DFT results

r2SCAN with HSE06 band edges predicts that N on O's site in rhombohedral YOF (R-3m) has an emission FWHM at 300 K for electron capture in charge state 0 of 0.67 eV.
r2SCAN with HSE06 band edges gives interstitial H in SnGe3O8 (Immm) (in the growth that favours it most) an E_form at the VBM (q = +1) of -1.75 eV and an E_form at the VBM (q = 0) of 1.51 eV.
r2SCAN+rVV10 with HSE06 band edges gives F on Se's site in Sr4SeS3 (C2/m) (in the growth that favours it most) (remark: further charges may be stable) a formation energy with the Fermi level at midgap of -0.30 eV.
r2SCAN with HSE06 band edges predicts that C vacancy in Sr3Co(CN)3 (P63/m) has a zero-phonon line for electron capture in charge state 0 of 0.85 eV, a lattice relaxation energy for electron capture by the 0 charge state of 0.42 eV, an average phonon energy for electron capture in charge state 0 of 71 meV and a classical electron capture barrier ΔE_b (initial charge 0) of 0.11 eV.
DD-RSH-CAM gives a sulfur-site vacancy (V_S) in Ag2MgGeS4 (I-4, tetragonal) (remark: further charges may be stable) a charge-state transition level (2+/0) referenced to the VBM of 1.18 eV and a charge-state transition level (2+/0) under the CBM of 1.90 eV.
r2SCAN meta-GGA gives the (010) facet of magnesium tantalum oxide Mg3Ta2O8 (C2/c, monoclinic) (outermost layer 2 Mg, subsurface 2 O, from the bulk band edges) an ionisation energy of 7.2 eV.
r2SCAN meta-GGA predicts that the (130) facet of zirconium copper oxide Zr4CuO2 (Cmcm, orthorhombic) (outermost layer Cu, subsurface Zr) has an E_vac − E_F of 3.4 eV.
r2SCAN meta-GGA predicts that Ge and Ni on each other's sites in La3Ni4Ge4 (Immm) (charge: 0) has an energy cost of swapping two nearby atoms of 0.75 eV.
DD-RSH-CAM predicts that a lithium atom occupying a calcium lattice site (Li_Ca) in Ca4GeN4 (P2_1/c, monoclinic) (reduced coordinates (0.42, 0.24, 0.46), position 4e) (remark: further charges may be stable) has a charge-state transition level (3+/1−) referenced to the VBM of 1.19 eV and a charge-state transition level (3+/1−) under the CBM of 1.71 eV.
HSE06 hybrid DFT predicts that the (001) facet of BaGe2O5 (Cmce, orthorhombic) (outermost layer Ba, subsurface 2 O, from the bulk band edges) has an electron affinity χ of 1.9 eV.
r2SCAN meta-GGA predicts that the (100) facet of perovskite CrPuO3 (outermost layer 2 O, subsurface Pu) has an outward relaxation of surface O atoms relative to the slab center of -0.19 Å.
r2SCAN with HSE06 band edges predicts that Tb on Zn's site in Zn2GeSiP4 (I-4) (site 2c at 0 0.5 0.25) has a ZPL position for hole capture by a center of charge 0 of 1.70 eV, a Franck-Condon shift d_FC for capture of a hole by a center of charge 0 of 0.08 eV, a PL band maximum ħω_max for radiative capture of a VBM hole in charge state 0 of 1.62 eV and an emission FWHM at 300 K for hole capture in charge state 0 of 0.15 eV.